{"compound": "TaRh6Pt5", "space_group": "Cmmm, No. 65", "method": "PBEsol", "formation energy [eV/atom]": -0.3}
{"compound": "Pt3Au2", "space_group": "R-3m", "method": "PET-OMat-S (machine-learned potential)", "formation energy [eV/atom]": 0.0}
{"compound": "LuBiO4", "space_group": "C2/c", "method": "PBEsol+D3(BJ)", "remark": "doubtful: it includes the strain energy of another functional's geometry", "formation energy [eV/atom]": -2.1}
{"compound": "Cd2HgSSe2", "space_group": "Cmc21", "method": "r2SCAN+D3(BJ)-ATM", "formation energy [eV/atom]": -0.6}